Computed values

| formula | space group | case | method | result |
|---|---|---|---|---|
| Sc4HfCu | P4/mmm | at the lattice parameters of Sc4HfAg | DFT-r2SCAN | DOS within ~0.2 eV of E_F 1.098 states/eV per atom; unscreened plasma energy averaged over polarisation directions 2.528 eV; in-plane Drude plasma frequency 2.904 eV; intraband plasma frequency ω_p (E ∥ c) 1.523 eV; mean ρ_0 × λ over crystal directions 18.12 10⁻¹⁶ Ω m²; in-plane ρ_0 × λ (⊥ c) 15.12 10⁻¹⁶ Ω m² |
| Sc3FeO | Pm-3m | ε_biax = -1% in the (111) plane | DFT-PBEsol | DOS within ~0.2 eV of E_F 1.102 states/eV per atom; spin polarization ratio near the Fermi energy 19.34 %; maximum site-projected spin moment 2.135 Bohr magnetons; E(ε) − E(0) 2.031 meV/atom; mean in-plane normal stress in the tension-positive convention -2.177 GPa |